[HSE06] monoclinic hafnia, F_i–N_O (remark: N_O–F_i can rearrange into a lower defect): metastable (−2/−1) double acceptor level above the valence band = 2.10 eV, metastable (−2/−1) double acceptor level below the conduction band = 3.58 eV